VAu (P4/nmm, no. 129) by r²SCAN+SOC → electronic density of states near the Fermi level (within about 0.2 eV) 0.609 states/eV per atom, maximum local spin moment 0.812 μB, maximum absolute local orbital moment 0.003 μB